α-Ga2O3 (R-3c) with Ti on 6.25% of the Ga sites (2.6×10²¹ cm⁻³), periodic array of neutral dopants, at the undoped r2SCAN lattice, site symmetry 1, no spin-orbit coupling
functional: HSE06 on r2SCAN geometries
remark: not checked against measurements
calculated band gap of the undoped host: 4.616 eV

InGaZnO4 (R3m) with P on 11.1% of the Zn sites (1.4×10²¹ cm⁻³), crystal with Ga and Zn in separate layers, periodic array of neutral dopants, at the undoped r2SCAN lattice, site symmetry m, no spin-orbit coupling
functional: HSE06 on r2SCAN geometries
remark: not checked against measurements
calculated band gap of the undoped host: 2.995 eV

ZnO (space group P63mc) doped with 1.2×10²¹ cm⁻³ Mn (2.78% of the Zn sublattice), neutral dopants on a regular lattice, r2SCAN cell of the dopant-free crystal, SOC off
functional: TASK on r2SCAN geometries
remark: not checked against measurements
calculated band gap of the undoped host: 2.069 eV
calculated gap between the doped cell's filled and empty bands (at the sampled k-points): 1.376 eV

InGaZnO4 (R3m) with Re on 11.1% of the In sites (1.4×10²¹ cm⁻³), crystal with Ga and Zn in separate layers, periodic array of neutral dopants, at the undoped r2SCAN lattice, no spin-orbit coupling
functional: TASK on r2SCAN geometries
remark: not checked against measurements
calculated band gap of the undoped host: 2.671 eV

GaN (space group P63mc) doped with 1.2×10²¹ cm⁻³ Pb (2.78% of the Ga sublattice), neutral dopants on a regular lattice, r2SCAN cell of the dopant-free crystal, SOC off
functional: LAK on r2SCAN geometries
remark: not checked against measurements
calculated band gap of the undoped host: 2.704 eV
calculated gap between the doped cell's filled and empty bands (at the sampled k-points): 0.230 eV

α-Ga$_{2}$O$_{3}$ (R-3c) doped with Sb on 6.25% of the Ga sites (2.6×10²¹ cm⁻³), neutral dopants on a regular lattice, r2SCAN cell of the dopant-free crystal, SOC off
functional: HSE06 on r2SCAN geometries
remark: not checked against measurements
calculated band gap of the undoped host: 4.616 eV
calculated gap between the doped cell's filled and empty bands (at the sampled k-points): 2.373 eV